{"formula": "MoNbTaP₃", "sg": "Cm, No. 8", "case": "(010) slab, 4.9 Å slab", "xc": "AM05", "density of electronic states g(E) within roughly 0.2 eV on either side of the Fermi level [states/eV per atom]": 0.464}
{"formula": "Zr2Ta2WC5", "sg": "C2/m", "case": "(100) surface, 4.6 Å film", "xc": "r2SCAN+SOC", "remark": "doubtful: it includes the strain energy of another functional's geometry", "surface energy [J/m^2]": 3.63}
{"formula": "Ag₃Na₂KP₂", "sg": "R-3m, No. 166", "case": "neutral Hᵢ defect, 32-atom supercell, elemental reference states", "xc": "vdW-DF3-opt2", "remark": "doubtful: it includes the strain energy of another functional's geometry", "formation energy [eV]": 0.82}
{"formula": "alpha-WO₃", "sg": "P4/nmm, No. 129", "case": "Mg(W) defect, 1 in every 8 substituted", "xc": "PBEsol", "remark": "doubtful: two programs disagree under PBEsol", "energy of substitution [eV]": 7.70}
{"formula": "TaCrC₂", "sg": "P4/mmm, No. 123", "xc": "PBEsol", "theoretical band-gap energy [eV]": 0.00}
{"formula": "CrB-type TaB", "case": "Nb(Ta) defect, 1 in every 14 substituted", "xc": "r2SCAN+D3(BJ)", "density of electronic states g(E) within roughly 0.4 eV on either side of the Fermi level [states/eV per atom]": 0.198}
{"formula": "In₄Au₄Ca₂SrBa", "sg": "C2/m, No. 12", "xc": "PBEsol", "density of electronic states g(E) within roughly 0.4 eV on either side of the Fermi level [states/eV per atom]": 0.584, "ΔE_mix vs. P-3m1 SrCaAu₂In₂ and P-3m1 BaCaAu₂In₂ [meV atom⁻¹]": 1.980}
{"formula": "ilmenite-type ZnSiO₃", "case": "Co(Si) defect, 1 in every 14 substituted", "xc": "PBEsol", "total magnetization of the cell [Bohr magnetons]": 1, "maximum atom-resolved spin moment [Bohr magnetons]": 0.685}
{"formula": "ScGe2Sb3Te8", "sg": "Cm", "case": "sheet, 1 layer", "xc": "r2SCAN+rVV10", "formation energy [eV atom⁻¹]": -0.10}
{"formula": "InAl3P3As", "sg": "P1", "case": "Ga substituting for Al (site 2 of 3), 1 in 12", "xc": "MACE-MPA-0+D3(BJ) (machine-learned potential)", "energy of substitution [eV]": 0.29}
{"formula": "AlPtW₃Nb₃", "sg": "R3, No. 146", "xc": "PBEsol", "volume per atom [Å³ per atom]": 16.1}
{"formula": "Hg8N4ICl3", "sg": "P-3m1", "xc": "DD-RSH-CAM", "theoretical band-gap energy [eV]": 2.65}
{"formula": "Al₂FeMn₃B₄", "sg": "Cm, No. 8", "xc": "SevenNet-l3i5 (machine-learned potential)", "formation energy [eV atom⁻¹]": -0.49}
{"formula": "Sc4Pt2AuAg", "sg": "R-3m", "case": "neutral H interstitial, 32-atom cell", "xc": "r²SCAN", "density of electronic states g(E) within roughly 0.4 eV on either side of the Fermi level [states/eV per atom]": 0.630}
{"formula": "AlRu₄Ti₅", "sg": "P4/mmm, No. 123", "case": "(110) slab, 8.7 Å slab", "xc": "HSE06", "work function Φ [eV]": 4.71}
{"formula": "ScBaSi", "sg": "P4/nmm, No. 129", "case": "(101) slab, 8.0 Å slab", "xc": "PBEsol", "density of electronic states g(E) within roughly 0.2 eV on either side of the Fermi level [states/eV per atom]": 1.004}
{"formula": "SrBe2N2", "sg": "I4/mcm", "case": "(101) surface, 8.9 Å film", "xc": "HSE06", "ionization potential [eV]": 4.34}
{"formula": "GaZn₂AgO₄", "sg": "I-42m, No. 121", "case": "(100) slab, 7.2 Å slab", "xc": "HSE06", "ionization potential [eV]": 7.62}
{"formula": "Cu₅LaBa₂S₆", "sg": "C2/m, No. 12", "case": "Sb(S) defect (3-fold site), 1 in every 12 substituted", "xc": "HSE06", "theoretical widest gap in the density of states around E_F [eV]": 1.074, "theoretical electronic gap between occupied and empty levels [eV]": 0.000}
{"formula": "Ca8Cu3Ni", "sg": "Pm", "xc": "BEEF-vdW", "density of electronic states g(E) within roughly 0.4 eV on either side of the Fermi level [states/eV per atom]": 0.779}
{"formula": "InRh₄Mg₅", "sg": "P4/mmm, No. 123", "case": "neutral v(Mg) defect (site 1 of 3), 40-atom supercell", "xc": "optB88-vdW", "density of electronic states g(E) within roughly 0.4 eV on either side of the Fermi level [states/eV per atom]": 0.659}
{"formula": "BiIn₂IrO₈", "sg": "Cmmm, No. 65", "case": "(010) slab, 10.4 Å slab", "xc": "r²SCAN", "remark": "not the ground state", "ionization potential [eV]": 6.45}
{"formula": "SnGe₃Si₂N₈", "sg": "R-3m, No. 166", "case": "neutral v(Sn) defect, 56-atom supercell", "xc": "r²SCAN", "average nearest-neighbor outward relaxation at the defect site [angstrom]": 0.004, "displacement d_max of the most displaced host atom [angstrom]": 0.151}
{"formula": "TiF", "sg": "R-3m, No. 166", "case": "2D sheet, 2-layer slab", "xc": "r2SCAN+D3(BJ)", "density of electronic states g(E) within roughly 0.2 eV on either side of the Fermi level [states/eV per atom]": 0.326}